First-principles data

Calculations on Pca2₁ HfO₂ with 6.25% Al on cation sites, compensated by vacancies on 1.56% of O sites ((001) epitaxial film, -3% biaxial strain, alloy modeled by one Hf₃₀Al₂O₆₃ SQS) with DFT-LDA (remark: not checked against measurements) yield a lattice constant a of 5.012 Å, a lattice constant b of 4.810 Å and a lattice constant c of 5.091 Å. Calculations on L12 NbRu₃ (Pm3̄m) (structure optimized with r2SCAN) with r2SCAN + Boltzmann transport with a constant mean free path (remark: not checked against measurements) yield a transverse orbital magnetoresistance Δρ/ρ (averaged over three axes, with field times mean free path at 100 T nm) of 0.96 %, a transverse orbital magnetoresistance Δρ/ρ (averaged over three axes, with field times mean free path at 1000 T nm) of 21 %, a longitudinal orbital magnetoresistance Δρ/ρ (averaged over three axes, with field times mean free path at 100 T nm) of 0.48 % and a longitudinal orbital magnetoresistance Δρ/ρ (averaged over three axes, with field times mean free path at 1000 T nm) of 6.9 %. Calculations on the reaction [C4H9S]* + MoO2Cl2 → Cl* + [C4H9S]MoO2Cl at a full inhibitor layer of butanethiol (bound by BuSH → C4H9S* + H*; 0.7 per nm²) on amorphous SiO₂ dried to 1.4 free OH per nm², with strained Si atoms exposed (slab cell with a surface area of 1.45 nm²) with rev-vdW-DF2//r2SCAN+rVV10 (remark: not checked against measurements; one patch of a glass that a learned potential made; the slab has a lower form) yield a transition-state energy (relative to the separated reactants) of 0.41 eV, an activation barrier (from the adsorbed state) of 0.94 eV, a reaction energy (from the separated reactants to the adsorbed products) of -0.52 eV and a reaction energy (from the separated reactants to the separated products) of 0.17 eV. Calculations on the Y–Hg pair (neutral atoms, isolated) (head-on impact, CM-frame energies, lowest electronic state obtained) with scalar-relativistic Hartree-Fock (remark: not checked against measurements) yield a distance of closest approach (at 1 eV) of 2.674 Å, a distance of closest approach (at 3 eV) of 2.277 Å, a distance of closest approach (at 10 eV) of 1.889 Å, a distance of closest approach (at 30 eV) of 1.556 Å, a distance of closest approach (at 100 eV) of 1.233 Å and a distance of closest approach (at 300 eV) of 0.976 Å.